Calculated properties

| crystal | space group | theory | remark | result |
|---|---|---|---|---|
| triclinic Ag$_3$CuS$_2$ | P1, No. 1 | r2SCAN meta-GGA | - | elastic tensor component C$_{11}$ 86.9 GPa; elastic tensor component C$_{12}$ 43.5 GPa; elastic tensor component C$_{13}$ 67.6 GPa; elastic tensor component C$_{22}$ 37.0 GPa; elastic tensor component C$_{23}$ 45.0 GPa; elastic tensor component C$_{33}$ 87.8 GPa |
| triclinic C$_{11}$H$_9$ClN$_2$O$_2$ | P$\bar{1}$, No. 2 | r2SCAN+rVV10 | - | elastic tensor component C$_{11}$ 21.2 GPa; elastic tensor component C$_{12}$ 12.0 GPa; elastic tensor component C$_{13}$ 9.4 GPa; elastic tensor component C$_{22}$ 25.3 GPa; elastic tensor component C$_{23}$ 10.8 GPa; elastic tensor component C$_{33}$ 16.4 GPa |
| monoclinic NaPrP$_2$S$_6$ | P2$_1$/c, No. 14 | r2SCAN meta-GGA | - | elastic tensor component C$_{11}$ 35.8 GPa; elastic tensor component C$_{12}$ 17.0 GPa; elastic tensor component C$_{13}$ 20.8 GPa; elastic tensor component C$_{22}$ 51.5 GPa; elastic tensor component C$_{23}$ 28.2 GPa; elastic tensor component C$_{33}$ 56.9 GPa |
| rhombohedral La$_3$Y$_2$ | R$\bar{3}$m, No. 166 | r2SCAN meta-GGA | - | elastic tensor component C$_{11}$ 61.1 GPa; elastic tensor component C$_{12}$ 14.4 GPa; elastic tensor component C$_{13}$ 8.9 GPa; elastic tensor component C$_{33}$ 65.9 GPa; elastic tensor component C$_{44}$ 20.0 GPa; elastic tensor component C$_{14}$ -10.1 GPa |
| NaAu(IO3)4 | P1 | r2SCAN meta-GGA | - | elastic tensor component C$_{24}$ -3.4 GPa; elastic tensor component C$_{25}$ 0.6 GPa; elastic tensor component C$_{26}$ -4.8 GPa; elastic tensor component C$_{34}$ 2.3 GPa; elastic tensor component C$_{35}$ 0.2 GPa; elastic tensor component C$_{36}$ -2.1 GPa |
| triclinic Pr$_2$MoB$_2$O$_9$ | P$\bar{1}$, No. 2 | r2SCAN meta-GGA | - | elastic tensor component C$_{44}$ 35.2 GPa; elastic tensor component C$_{55}$ 52.4 GPa; elastic tensor component C$_{66}$ 37.4 GPa; elastic tensor component C$_{14}$ 5.4 GPa; elastic tensor component C$_{15}$ -9.7 GPa; elastic tensor component C$_{16}$ -7.5 GPa |
| tetragonal La$_2$MoO$_5$ | P4/m, No. 83 | r2SCAN+U | - | elastic tensor component C$_{16}$ 12.2 GPa |
| monoclinic CaTi(PO$_4$)$_2$ | C2/m, No. 12 | r2SCAN meta-GGA | - | elastic tensor component C$_{11}$ 131 GPa; elastic tensor component C$_{12}$ 63.3 GPa; elastic tensor component C$_{13}$ 32.3 GPa; elastic tensor component C$_{22}$ 258 GPa; elastic tensor component C$_{23}$ 60.1 GPa; elastic tensor component C$_{33}$ 121 GPa |
| monoclinic BaTe$_6$ | P2$_1$/m, No. 11 | r2SCAN+rVV10 | elastically unstable | elastic tensor component C$_{46}$ -4.8 GPa |
| tetragonal Sr$_3$In$_2$F$_{12}$ | P4/mbm, No. 127 | r2SCAN meta-GGA | - | elastic tensor component C$_{11}$ 114 GPa; elastic tensor component C$_{12}$ 45.0 GPa; elastic tensor component C$_{13}$ 51.7 GPa; elastic tensor component C$_{33}$ 148 GPa; elastic tensor component C$_{44}$ 11.0 GPa; elastic tensor component C$_{66}$ 34.8 GPa |
| Sr2CaMoO6 | C2/m | r2SCAN meta-GGA | - | elastic tensor component C$_{46}$ -10.5 GPa |
| orthorhombic RbBaTaS$_4$ | Pnma, No. 62 | r2SCAN+rVV10 | - | elastic tensor component C$_{44}$ 2.9 GPa; elastic tensor component C$_{55}$ 16.9 GPa; elastic tensor component C$_{66}$ 15.6 GPa |
| triclinic SrAl$_2$(P$_2$O$_7$)$_2$ | P$\bar{1}$, No. 2 | r2SCAN meta-GGA | - | elastic tensor component C$_{11}$ 202 GPa; elastic tensor component C$_{12}$ 51.5 GPa; elastic tensor component C$_{13}$ 48.2 GPa; elastic tensor component C$_{22}$ 228 GPa; elastic tensor component C$_{23}$ 56.0 GPa; elastic tensor component C$_{33}$ 146 GPa |
| TmTc2 | P63/mmc | r2SCAN meta-GGA | - | elastic tensor component C$_{11}$ 211 GPa; elastic tensor component C$_{12}$ 194 GPa; elastic tensor component C$_{13}$ 150 GPa; elastic tensor component C$_{33}$ 256 GPa; elastic tensor component C$_{44}$ 13.1 GPa |
| SrLaAuSe2S | Cmcm | r2SCAN+rVV10 | - | elastic tensor component C$_{11}$ 108 GPa; elastic tensor component C$_{12}$ 38.4 GPa; elastic tensor component C$_{13}$ 28.8 GPa; elastic tensor component C$_{22}$ 78.0 GPa; elastic tensor component C$_{23}$ 39.4 GPa; elastic tensor component C$_{33}$ 96.4 GPa |
| rhombohedral La$_2$MgZn$_{16}$ | R3m, No. 160 | r2SCAN meta-GGA | - | elastic tensor component C$_{11}$ 163 GPa; elastic tensor component C$_{12}$ 51.3 GPa; elastic tensor component C$_{13}$ 40.1 GPa; elastic tensor component C$_{33}$ 165 GPa; elastic tensor component C$_{44}$ 55.3 GPa; elastic tensor component C$_{14}$ -3.4 GPa |